DFT results

Formula; Symmetry; Method; ΔH_f [eV/atom]
Sc3In5; Cmmm; r2SCAN+SOC; -0.48